ωB97M-V/SMD//B3LYP-D4 predicts that the first transition state in the aqueous cleavage of the In-O bond of In(OH)2(H2O)-OZn(OH)(H2O)2 (a cluster model of an oxide of In, Ga, Zn or Sn, such as IGZO or ITO) by H3PO4 (3 further explicit waters, etchant at 1 mol/L, a path on which the metal first binds the new group; at this point: In-O forms) has a Wiberg bond index (WBI) for the In-O bond to the departing group of 0.47, an IAO atomic charge at the In centre of 1.59 e, an IAO charge on the leaving O of -1.03 e and a Wiberg index for the partially formed In-O bond of 0.12.
ωB97M-V/SMD//B3LYP-D4 predicts that the intermediate in the aqueous cleavage of the In-O bond of In(OH)2(H2O)-OSn(OH)3 (a cluster model of an oxide of In, Ga, Zn or Sn, such as IGZO or ITO) by H3PO4 (3 further explicit waters, etchant at 1 mol/L, a path on which the metal first binds the new group; at this point: with the bond whole and a new group other than water on the metal) has a Wiberg bond index (WBI) for the In-O bond to the departing group of 0.38, an IAO atomic charge at the In centre of 1.60 e and an IAO charge on the leaving O of -0.89 e.
ωB97M-V/SMD//B3LYP-D4 gives the first intermediate in the aqueous cleavage of the In-O bond of In(OH)2(H2O)-OZn(OH)(H2O)2 (a cluster model of an oxide of In, Ga, Zn or Sn, such as IGZO or ITO) by H3PO4 (3 further explicit waters, etchant at 1 mol/L, a path on which the metal first binds the new group; at this point: with the bond whole and a new group other than water on the metal) a Wiberg bond index (WBI) for the In-O bond to the departing group of 0.46, an IAO atomic charge at the In centre of 1.60 e and an IAO charge on the leaving O of -1.01 e.
ωB97M-V/SMD//B3LYP-D4 predicts that the second transition state in the aqueous cleavage of the In-O bond of [In(OH)3-OSi(OH)3]⁻ (a cluster model of a silicate of In) by H3PO4 (3 further explicit waters, etchant at 1 mol/L, a path on which the metal first binds the new group; at this point: H transfer) has a Wiberg bond index (WBI) for the In-O bond to the departing group of 0.31, an IAO atomic charge at the In centre of 1.58 e and an IAO charge on the leaving O of -0.97 e.